Calculated properties

With r²SCAN, we obtain for orthorhombic Ge2Ir4Si2Zr3 [#71] a formation energy from the elements of -0.98 eV atom⁻¹.
With r²SCAN, we obtain for tetragonal BCoRh2Sc [#123] a magnetic moment per atom of 0.20 μ_B/atom.